Calculations on monoclinic (P21/c) HfO2 with La on 12.5% of the cation sites, Ti on 6.25% of the cation sites and compensating vacancies on 3.12% of the O sites (stress-free, one quasi-random Hf26La4Ti2O62 cell) with HSE06 (remark: not checked against measurements) yield a calculated band gap (counting any defect levels) of 4.7 eV.